First-principles data

orthorhombic CaVO3, scandium-for-calcium substitution, 1-in-8 replacement; DFT (r2SCAN) (remark: doubtful: the cells may be in different spin or electronic states, so their differences needn't come from the stated change); total magnetization of the cell 9 Bohr magnetons